Computed values

W diffusion along the coincidence interface of Ru(0001) with Al-terminated α-Al2O3(0001), near-coincidence 3:1 cell, rotated through 30°, Al2O3 layer under -1.6% and -1.6% in-plane strain | PBEsol (remark: the same calculation in r2SCAN missed its lab check; an idealized interface; the cell's two interfaces act on each other across the thin layer) | energy of W in the substitutional position above its ground-state configuration there: 0.00 eV